PBEsol gives the N–vacancy complex (N_i–V_Sc) in ScAl2 (Fd-3m) (in a hole beside the vacant site) (remark: not checked against measurements) a formation energy relative to that of another arrangement of the same pair of -0.24 eV, an E_f − E_f,min for N sites, Al-rich limit bounded by zero native defect formation energy of 1.13 eV, an E_f − E_f,min for N sites, Sc-rich limit bounded by zero native defect formation energy of 3.04 eV and a formation energy relative to the most stable N site, at the midpoint of the chemical potential range of 2.09 eV.